First-principles data

Pt2WSe4Te2 (space group C2/m) by optPBE-vdW → calculated band-gap energy 0.00 eV
lithium antimonide (Li3Sb) (space group Pm-3n) by HSE06 hybrid DFT → calculated band-gap energy 0.92 eV [expt.: Li3Sb (hexagonal, P63/mmc): band gap = 1.0 eV (n-type photocathode)]
SrH2PbO2BrCl (space group Cm) by HSE06 hybrid DFT → calculated band-gap energy 4.41 eV
tantalum ruthenium silicide (TaRu5Si4) (space group P4/mmm), P = 8 GPa by AM05+SOC → calculated band-gap energy 0.00 eV
strontium titanium oxide (SrTiO3) (space group P2_1/m) by HLE16 → calculated band-gap energy 3.79 eV [expt.: SrTiO3 (cubic perovskite, Pm-3m): band gap = 3.1 eV]
HfSeH2 (space group R3m), (0001) biaxial strain, ε = -1.5% by GW (G₀W₀@HSE06) → calculated band-gap energy 1.39 eV
Nb-Pd compound Nb5Pd (space group Cmmm), (010) biaxial strain, ε = +2% by HSE06 hybrid DFT → calculated band-gap energy 0.00 eV
potassium zinc fluoride (K3ZnF6) (space group P-1), (001) biaxial strain, ε = -1.5% by HSE03 (remark: doubtful: a missing or small moment may come from starting with too little spin, or none) → calculated band-gap energy 0.00 eV
ordered MgS0.5Te0.5 (space group R3m), (0001) biaxial strain, ε = +4.5% by DFT (PBEsol) → calculated band-gap energy 1.56 eV
sodium arsenide (Na3As) (space group P6_3/mmc) by WC → calculated band-gap energy 0.15 eV
ordered Si0.3Ge0.7 (space group R3m), (0001) biaxial strain, ε = -1% by GFN1-xTB (tight binding) → calculated band-gap energy 0.15 eV
paramontroseite VO2 (space group Pnma), +1.8% shear deformation between [001] and [100] by HISS (remark: doubtful) → calculated band-gap energy 2.35 eV [expt.: unstrained VO2 (P21/c): band gap = 0.7 eV (300 K)]